At the PBEsol on rescaled r2SCAN geometries level, a free-standing 0.73 nm thick (100) film of PtAl (space group P213) (6 atomic layers, both faces Al/Pt-terminated and cut 0.92 Å above the next Al/Pt layer, with 4.2 N atoms/nm² adsorbed in an ordered layer on the top face) (remark: not checked against measurements) shows an adsorption energy per N atom relative to ½ N2 (negative = bound, no ZPE) of 0.64 eV.
At the HSE06 level, a Si atom (bonded to 3 O at 1.62 to 1.67 Å and 1 Si at 2.42 Å; 1.3 Å from the defect's centre; 1.1 Å into the amorphous SiO2 from the SiO2/Hf0.5Zr0.5O2 interface nearest the channel's lower face) at an O vacancy (charge 0; 2.3 Å into the amorphous SiO2 from the SiO2/Hf0.5Zr0.5O2 interface nearest the channel's lower face) in a stack of Hf0.5Zr0.5O2/SiO2/Si(001) (remark: one small model of the interface; includes a wider rearrangement of the stack) shows a ground-state IAO charge of Si of 1.36 e.
According to transition-state theory with Eckart tunneling on r2SCAN-D4//ωB97X-D3(BJ), ZrF4 + SiH(CH3)3 → ZrHF3 + SiF(CH3)3 (gas-phase ligand exchange) (remark: not checked against measurements) has a decadic logarithm of the reaction rate constant in cm³ per molecule per second at 100 °C in the high-pressure limit of -25.3, a decadic logarithm of the reaction rate constant in cm³ per molecule per second at 200 °C in the high-pressure limit of -23.0, a decadic logarithm of the reaction rate constant in cm³ per molecule per second at 300 °C in the high-pressure limit of -21.5 and a decadic logarithm of the reaction rate constant in cm³ per molecule per second at 400 °C in the high-pressure limit of -20.4.
At the r²SCAN level, a Zn atom (bonded to 4 O; 3.96 Å from the defect) at an O vacancy (charge +2; the missing O was bonded to 3 In; nearest metals In at 2.2 Å, In at 2.4 Å, In at 2.7 Å, Zn at 2.9 Å and In at 3.4 Å) in amorphous In-Zn oxide (In:Zn = 5:1) (remark: not checked against measurements; a learned potential made the glass; without the cell's charged background, about 0.2 eV higher per unit of positive charge; with the core hole its sign may differ) shows an initial-state zinc 1s core-electron binding energy minus its mean value in the film without defects of -0.02 eV and a Zn 1s binding energy shift in the initial-state approximation, relative to the same atom without the defect of 0.43 eV.
According to PBEsol ΔSCF on r2SCAN+rVV10 geometries, a surface O atom (bonded to 3 La, and to Si of the adsorbate; 0.2 Å below the adsorbate-free surface's top heavy atom) beside the adsorbed product of the step O-H* + Si2Cl6 → O-Si(SiCl3)Cl2* + HCl (SiCl3 = trichlorosilyl) on hydroxyl-covered hexagonal La2O3(0001) bearing 10.0 OH groups per square nanometer (surface concentration Γ = 0.83 nm⁻²) (remark: its lab check passed, but had no case like this; one of several forms of this termination; the surface is metastable, as it has a lower form; the substrate's O line converged slowly; the product may have lower forms; a little less sure, as it converged slowly) has an O 1s core-level shift with respect to the substrate line of 1.72 eV.
At the r²SCAN level, a V_O–Cl complex near the o-HfO2(100)/a-SiO2 interface (at a depth of 0.7 Å in orthorhombic HfO2, measured from interface 1) (remark: one site in one model; shallow levels aren't counted) shows a stable charge state with the Fermi level at the VBM of orthorhombic HfO2 of 1 e and a stable charge state with the Fermi level at the CBM of orthorhombic HfO2 of -1 e.
At the RPBE level, F diffusion along the coincidence interface of Cu(111) with N-terminated WC-type TaN(0001) (matched at 4:3 surface cells, rotated by 30°, TaN strained by -0.6% and -0.6%) (remark: the same calculation in r2SCAN missed its lab check; an idealized interface; some host atoms leave their sites in the lowest form) shows a segregation energy, E_seg, with respect to the most stable bulk site in Cu (negative for attraction) of -0.69 eV.
At the r²SCAN level, the Ru_Rh-O_i pair in rhodium (space group Fm-3m) (108-site cell, d_pair = 3.19 Å, 2 host neighbors in common, CN(O–Rh) = 4) shows a shortest O-Rh interatomic distance of 1.91 angstrom.
At the r2SCAN+rVV10 level, the band of the bend of OH bonded to Si (mixed with the Si-O stretch of OH bonded to Si; motion of the slab's own bonds; the lower in wavenumber of 2 such; 2 modes per cell) at the reacting site before the step O-HfCl3* + Me2NNH2 → O-HfCl2(NHNMe2)* + HCl (earlier: HfCl4 binds at O-H and loses Cl as HCl) on alpha-cristobalite SiO2 (101) surface carrying 4.9 × 10¹⁴ single silanols/cm² (computational cell 1.6 nm² in area) (remark: such values missed their lab check in r2SCAN+rVV10; less sure, as it couples to atoms that were held) shows an intensity-weighted mean harmonic frequency of 860 1/cm.
At the G0W0@ωB97X-D3(BJ)//ωB97X-D3(BJ) level, gaseous Si(NMe2)2(OEt) (name: bis(dimethylamido)(ethoxo)silicon) (remark: not checked against measurements) shows an EB of occupied level 7 (numbered from the HOMO, degenerate levels grouped) of 13.1 eV, an EB of occupied level 8 (numbered from the HOMO, degenerate levels grouped) of 13.3 eV, an EB of occupied level 9 (numbered from the HOMO, degenerate levels grouped) of 13.8 eV, an EB of occupied level 10 (numbered from the HOMO, degenerate levels grouped) of 13.8 eV, an EB of occupied level 11 (numbered from the HOMO, degenerate levels grouped) of 14.4 eV and an EB of occupied level 12 (numbered from the HOMO, degenerate levels grouped) of 15.0 eV.
According to r²SCAN, an O atom (bonded to 1 In and 2 Ga; 2.71 Å from the defect) at an O vacancy with one H 3.0 Å away (charge -1; as H on metal; the missing O was bonded to 2 Ga and 1 Zn; the metals nearest to the vacant site are Zn at 1.8 Å, In at 2.0 Å, In at 2.5 Å, Ga at 3.3 Å and Ga at 3.5 Å) in amorphous phase of In-Ga-Zn-O with 2:3:1 cation stoichiometry (remark: not checked against measurements; a learned potential made the glass; metals trap two of the electrons, and in HSE06 such forms are almost never as stable as charge +1; includes a lasting rearrangement of the glass; without the cell's charged background, about 0.2 eV higher per unit of positive charge; with the core hole its sign may differ) has an initial-state oxygen 1s core-electron binding energy minus its mean value in the film without defects of -0.11 eV and an O 1s binding energy shift in the initial-state approximation, relative to the same atom without the defect of 0.42 eV.
According to r2SCAN+rVV10//rev-vdW-DF2, SiH2Cl2* → SiHCl2* + H* on Mo3Si(110), Si-terminated, 3.0 CO nm⁻² precoverage (slab area 1.35 × 10⁻¹⁴ cm² per cell) (remark: the same calculation in rev-vdW-DF2 missed its lab check on clean surfaces' barriers; the top lies below the separated reactants or products) has a reverse barrier height, Eb,rev, from products at infinite separation on the surface of -0.05 eV, an ETS relative to the gas-phase reactant of -1.42 eV and a ΔETS relative to the clean surface (gas-phase reference for both) of 0.06 eV.
According to r²SCAN, a (111) slab of gallium phosphide (space group F-43m) (18.9 Å slab with stepped termination, surface cell a = 7.71 Å, b = 7.71 Å, γ = 60°, one of its two surfaces, P site at depth 0.94 Å from the outermost atom) (remark: may depend on the slab's thickness) has a net Bader charge of -0.80 e and a shortest P-Ga interatomic distance of 2.332 angstrom.
At the HSE06 on r2SCAN geometries level, an O atom (bonded to 4 In; 2.55 Å from the defect) at interstitial H (charge -1; as H on metal; nearest metals Zn at 1.7 Å, In at 1.9 Å, In at 2.2 Å, In at 2.8 Å and In at 3.2 Å) in amorphous In-Ga-Zn oxide (In:Ga:Zn = 3:1:2) (remark: such values missed their lab check; a learned potential made the glass; usually not the lowest form at this charge; the sign means little, as η is near 1) shows a ¹⁷O quadrupole coupling constant (C_Q) of -1.28 MHz.
At the LAK on r2SCAN geometries level, an O atom (bonded to 3 Ga; 3.33 Å from the defect) at interstitial H (charge -1; as a hydroxyl; nearest metals Ga at 2.4 Å, Ga at 2.5 Å, Ga at 2.6 Å, Ga at 2.6 Å and Ga at 2.9 Å) in amorphous Ga2O3 (remark: such values missed their lab check; a learned potential made the glass; metals trap two of the electrons; includes a lasting rearrangement of the glass) shows a ¹⁷O quadrupole coupling constant (C_Q) of 6.43 MHz.
According to HSE06 on r2SCAN geometries, an O atom (bonded to 3 In and 1 Zn at 2.01 to 2.18 Å) in amorphous In-Ga-Zn oxide (In:Ga:Zn = 3:1:1) (defect-free, quenched sample 6) (remark: such values missed their lab check; a learned potential made the glass) has a ¹⁷O quadrupole coupling constant (C_Q) of -1.97 MHz.
According to harmonic transition-state theory on r2SCAN+rVV10//rev-vdW-DF2, the step CH3CH2OH* → CH3CHOH* + H* on DMPD-precovered Ru(0001) (1.3 DMPD/nm²) (1.59 nm² cell, dmpd: 2,4-dimethylpentadienyl) (remark: the same calculation in rev-vdW-DF2 missed its lab check on clean surfaces' barriers; any barrier to entering the layer is left out) has a common logarithm of the reaction probability per surface collision from the gas phase at 300 °C, layer blocking not included of -1.7.
At the r2SCAN-D4//rev-vdW-DF2 level, solid Ru(C17H29)(CO)2H (C17H29 has SMILES CC(C)c1c[c-](C(C)C)c(C(C)C)c1C(C)C) (ordered representation of a disordered molecular crystal, in space group C2/c, primitive cell containing 4 formula units) (remark: the same calculation in rev-vdW-DF2 missed its lab check on differences between like compounds) shows a static sublimation energy without vibrational contributions of 104.6 kJ/mol, a heat of sublimation at 298 K of 100.1 kJ/mol and a D4 dispersion contribution to the static sublimation energy of 71.3 kJ/mol.
According to PBEsol ΔSCF on r2SCAN+rVV10 geometries, an O atom (in C6H14O3V; bonded to C and V; accepting an H bond from O; one of 2 alike) of the adsorbed product of the step O-H* + VO(OiPr)3 → O-VO(OiPr)2* + iPrOH on hydroxylated α-Al2O3(0001), with 15.3 bridging OH per nm² (coverage 0.73 per nm²) (remark: not checked against measurements; the product may have lower forms) has a core-level O 1s binding-energy shift (relative to O bonded to C and V in gaseous VO(OiPr)3) of -0.85 eV.
According to r²SCAN, Ga at the Ta position in tantalum diboride (space group P6/mmm) (remark: not checked against measurements; the ideal crystal is unstable in this method) has a solution energy of Ga relative to bulk Ga and bulk Ta of 4.20 eV.
According to HSE06, Na at the Al position in wurtzite aluminum nitride (charge 0, spin 1, about Cs symmetry, nucleus: N with 3 Al at 1.81 to 1.82 Å and 1 Na at 2.15 Å, 3.6 Å from the atom with the most spin) has a smallest-magnitude principal value of the ¹⁴N hyperfine tensor of -0.15 MHz, a nitrogen-14 hyperfine interaction tensor eigenvalue with the middle absolute value of -0.51 MHz, a ¹⁴N hyperfine A-tensor eigenvalue with the largest absolute value of 4.18 MHz and a core-polarization contribution to the ¹⁴N isotropic hyperfine coupling constant of -1.59 MHz.
At the RPBE//r2SCAN+rVV10 level, the removal of one surface atom as ZrF4(g) on fluorinated monoclinic ZrO2(001), with 7.5 bridging F per nm², after replacing 3.7 O per nm² by 2 F each (periodic surface cell, 1.07 nm² in area) (remark: not checked against measurements; an upper bound) shows an energy of removal at the most favourable site found, using surface ligands where any are needed of 1.28 eV.
According to r2SCAN+rVV10, an MFM capacitor at 0 V (ferroelectric: tetragonal P4mm PbZr0.5Ti0.5O3 (001), both electrodes: Ni (001)) (16 cation planes thick, ending in (Zr,Ti)O2 below and PbO above, ordered alloy, fcc Ni strained to fit the film, single domain, polarized toward the top interface, planes counted from the interface that the polarization points away from) (remark: not checked against measurements) has an out-of-plane polar cation–anion displacement δz in cation plane 1 of 0.34 angstrom, an out-of-plane polar cation–anion displacement δz in cation plane 2 of 0.43 angstrom, an out-of-plane polar cation–anion displacement δz in cation plane 3 of 0.35 angstrom, an out-of-plane polar cation–anion displacement δz in cation plane 4 of 0.46 angstrom, an out-of-plane polar cation–anion displacement δz in cation plane 5 of 0.35 angstrom and an out-of-plane polar cation–anion displacement δz in cation plane 6 of 0.47 angstrom.
At the r2SCAN+rVV10 level, Ba-doped polar orthorhombic Hf0.5Zr0.5O2 (Pca2₁) with Ba on 3.12% of cation sites and charge-compensating vacancies on 1.56% of O sites (biaxially strained (-1%) (111) film, single Zr16Hf15BaO63 SQS, coherent polarization reversal by exchange of the polar and nonpolar spacer layers) shows an average volume per cation in the transition-state structure of 33.87 Å3 and a theoretical band gap Eg (at the transition state) of 4.35 eV.
According to r²SCAN, Ti occupying an interfacial Si site in the coincidence-matched Si-terminated CoSi2(111)/N-terminated WC-type TaN(0001) heterostructure (interfacial solute density of one atom per 0.86 nm², 7:12 surface cells in coincidence at 10.9°, TaN side strained by -2.2% and -2.2%) (remark: not checked against measurements; an idealized interface, with no sites tried inside the TaN; a lower structure may exist; the clean interface may be only metastable) has a min E_seg vs. substitutional solute in bulk CoSi2 (E_seg < 0: segregation favored) of -2.11 eV.
At the HSE06 level, a defect pair of Ge at the Y position and interstitial O in cubic yttrium oxide (space group Ia-3) (charge 0, spin 1/2, on the Y site with 6 O at a mean 2.28 Å, about C1 symmetry, nucleus: O with 3 Y at 2.17 to 2.44 Å and 1 O at 2.19 Å, part of the defect and with the most spin) (remark: this charge is never the stable one) shows a ¹⁷O hyperfine coupling (Axx + Ayy + Azz)/3 of -47.1 MHz, an A_dip(¹⁷O) (A∥ = A_iso + 2A_dip) of -121 MHz, an eQV_zz/h at the ¹⁷O nucleus of -12.6 MHz, an EFG asymmetry parameter η of 0.15, a site spin magnetisation (Voronoi-cell integration) of 0.768 electrons and a spin-up minus spin-down s occupation in the atom's PAW sphere of 0.011 electrons.
At the r²SCAN level, a Zn atom (neighbours O at 1.86, 1.98, 2.05 and 2.12 Å; nearest metal Ga at 2.50 Å; 2.67 Å from the defect) at an O vacancy (charge +2; the missing O was bonded to 1 Ga and 2 Zn; nearest metals Zn at 2.0 Å, Zn at 2.7 Å, Ga at 2.7 Å, Zn at 2.8 Å and Zn at 3.0 Å) in amorphous Ga-Zn-O with Ga:Zn = 1:5 (remark: not checked against measurements; a learned potential made the glass; includes a lasting rearrangement of the glass; without the cell's charged background, about 0.2 eV higher per unit of positive charge; with the core hole its sign may differ) shows an initial-state zinc 1s core-electron binding energy minus its mean value in the film without defects of 0.65 eV and a Zn 1s binding energy shift in the initial-state approximation, relative to the same atom without the defect of 0.85 eV.
At the PBEsol on rescaled r2SCAN geometries level, migration of the C interstitial in nickel disilicide (space group Fm-3m) (remark: not checked against measurements) shows a classical energy barrier to three-dimensional migration (no ZPE) of 0.49 eV and an energy barrier to diffusion in 3D with zero-point vibrational energy from r2SCAN of 0.47 eV.
According to PBEsol on r2SCAN+rVV10 geometries, RP-structured Ba4Ti3O10 (biaxially strained (001) film (+2%), Fmm2 phase, ideal Ruddlesden-Popper axes with a ≤ b) (remark: this method missed its lab check) has a high-frequency dielectric constant along a of 5.23, a b-axis optical permittivity of 5.23 and a high-frequency dielectric constant along c of 5.50.
According to PBEsol on rescaled r2SCAN geometries, a freestanding NW (wire axis ∥ [010], D = 1.05 nm) of iridium monosilicide (space group Pnma) (20 atoms/cell, cell formula Ir10Si10, 300 K, I ∥ wire axis) (remark: not checked against measurements; functionals differ widely on its moments; its moments gain little, and may vanish with more k-points) has a G_ball (ΔEF = -0.2 eV) of 4.84 G₀, a G_ball (ΔEF = -0.1 eV) of 4.86 G₀, a G_ball (ΔEF = +0.1 eV) of 6.30 G₀ and a G_ball (ΔEF = +0.2 eV) of 7.28 G₀.
According to r²SCAN, a Ga atom (with a share of the trapped electrons; neighbours O at 1.89, 1.89 and 1.99 Å; nearest metal Ga at 2.43 Å; 1.57 Å from the defect) at an O vacancy (charge 0; the missing O was bonded to 3 Ga; nearest metals Ga at 1.5 Å, Ga at 1.6 Å, Ga at 2.6 Å, Ga at 3.5 Å and Zn at 3.5 Å) in amorphous phase of In-Ga-Zn-O with 1:4:1 cation stoichiometry (remark: a learned potential made the glass) has an excess s-electron population in the atomic sphere over that of the same atom in the absence of the defect of 0.09.
According to HSE06 on r2SCAN geometries, a Ga atom (bonded to 4 O; 2.94 Å from the defect) at an O vacancy with one H 2.4 Å away (charge -1; as H on metal; the missing O was bonded to 2 Ga and 1 Zn; the metals nearest to the vacant site are Ga at 1.5 Å, Zn at 1.7 Å, Ga at 2.1 Å, Ga at 2.6 Å and Ga at 2.9 Å) in amorphous Ga-Zn-O with Ga:Zn = 5:1 (remark: such values missed their lab check; a learned potential made the glass; metals trap two of the electrons) has a NQCC C_Q for Ga-71 of -21.6 MHz.